La6In2Sb (P-62m), (10-10) surface, 15.1 Å film by DFT-LDA → D(E) averaged from about 0.2 eV below to about 0.2 eV above EF 1.516 states/eV per atom